DFT results

| formula | space group | theory | result |
|---|---|---|---|
| Sr3CoTi2O9 | P-3m1 | r2SCAN+U | K/μ 1.59; speed of longitudinal sound waves 7.91 km s⁻¹; shear-wave speed cs 4.63 km s⁻¹; average elastic wave velocity vm 5.13 km s⁻¹; characteristic Debye temperature Θ 677 K; minimum lattice thermal conductivity κ_min 1.9 W/mK |
| PrRhSn | P-62m, #189 | r2SCAN meta-GGA | average volume per atom 22.6 Å3/atom |
| NiPd6Pt | P4/mmm | r2SCAN meta-GGA | bare plasma frequency ωpl 5.44 eV; rms electron group velocity at EF 3.61 ×10⁵ m/s; ρ0 × λ 7.92 ×10⁻¹⁶ Ω m²; lowest Drude plasma frequency 4.93 eV; maximum plasma energy ħω_p 5.67 eV; ρ0λ along the best axis 7.34 ×10⁻¹⁶ Ω m² |
| FrRb2As | Cmcm | r2SCAN+rVV10 | interband contribution to ε2 at 0.5 eV 2.8; interband contribution to ε2 at 0.75 eV 4.6; interband contribution to ε2 at 1 eV 4.8; interband contribution to ε2 at 1.25 eV 5.2; interband contribution to ε2 at 1.5 eV 6.1; interband contribution to ε2 at 2 eV 6.3 |